Task: estimate the CHGNet 0.3.0 (machine-learned potential) result for rock-salt ZnS [Fm-3m] (started as R-3m).
Answer: E − E_WZ 296.9 meV/atom

Task: estimate the DFT-PBEsol result for Cu2SnTe3 [Imm2].
Answer: volume per atom 28.0 Å3/atom